compound  symmetry  system  functional  remark  result
Hg5ZnS2Te4  P3m1, #156  +2% axial strain in the [1-100] direction  PBEsol  -  E_strain 1.403 meV atom⁻¹; uniaxial tensile stress (negative in compression) 0.811 GPa
Cr4GeC2As  P-6m2, #187  -  r²SCAN  -  formation energy -0.1 eV atom⁻¹
SiN2  Pa-3, #205  -  HSE06  doubtful  hole conductivity effective mass (directional harmonic mean) 0.669 m_e
La2SbTe  Imma, #74  -  MACE-MPA-0 (machine-learned potential)  -  lowest optical phonon frequency at Γ (imaginary shown as negative) 50.57 cm⁻¹
Ti4CrMoPt2  P4/mmm  -  r²SCAN  -  calculated electronic band gap 0.0 eV
Be2Zn5S4Se3  R3m, #160  -  HSE06  -  lattice parameter a 3.793 Å; lattice parameter c 65.46 Å; density 4.338 g cm⁻³; mean nearest-neighbor separation 2.287 Å
ZrIrAs  P4/nmm, #129  -  OFR2  -  formation energy -0.6 eV atom⁻¹
FeNi2  P-3m1, #164  -  RPA@PBEsol  doubtful: it includes the strain energy of another functional's geometry  formation energy 0.0 eV atom⁻¹
Ca4Ir2RhPtN4  Fmmm, #69  -  r²SCAN  -  formation energy -0.8 eV atom⁻¹
LiHfPd2  Fm-3m, #225  same cell size and shape as MgHfPd2  BLYP  -  bulk modulus 86 GPa
ScMgAg2Au3  C2  -  r²SCAN  -  formation energy -0.4 eV atom⁻¹
TiTa3Si2C6  P3m1, #156  -  r²SCAN  -  formation energy -0.1 eV atom⁻¹